Formula	Space group	System	Method	Shortest distance between the two V atoms [Å]
In15 V1	Fmm2	pair in the middle configuration	r2SCAN	5.099
N9 Ta8 V1	Cc	pair in the middle configuration	r2SCAN	4.086
Au7 Cu8 V1	Fmmm	near pair	r2SCAN	2.056